Calculated properties

Crystal & Space group & Method & Bulk elastic modulus [GPa] \\
\hline
Pd5Tl & Pmm2 & r2SCAN meta-GGA & 156 \\